Calculated properties

Compound; Symmetry; System; Theory; E_f(defect) at EF = (EV + EC)/2 for the most favorable chemical potentials [eV]
Ga6O14Sr5; No. 14; vanadium incorporated on the gallium sublattice; the study of a defect (r2SCAN, against HSE06's band edges); 0.08